Calculated properties

A neutral O atom on N's site in clean (2×2)-reconstructed GaN(000$\bar{1}$) with gallium adatoms (1.05 nm² surface cell) was studied in rev-vdW-DF2//r2SCAN+rVV10 (remark: r2SCAN+rVV10 missed its lab check; the polar slab has an unscreened field; the reference has a trapped carrier, so it depends on that one's depth), where its segregation energy from the fifth atomic layer to the top atomic layer (a threefold site) (negative if favourable) equals -1.09 eV.